First-principles data

A surface Mo atom (bonded to 10 Mo, and to O of the adsorbate; 0.1 Å above the adsorbate-free surface's top heavy atom; one of 3 alike) beside intact adsorbed Si(OEt)4 on clean (110) surface of molybdenum (coverage 0.89 per nm²) was studied in PBEsol ΔSCF on r²SCAN+rVV10 geometries (remark: its lab check passed, but had no case like this; partly dissociated, with a bond stretched by over 18%), where its EB(Mo 3d5/2) (EF = 0, calibrated to one experimental line) equals 227.85 eV and its ΔBE(Mo 3d5/2) vs. the substrate peak equals -0.05 eV.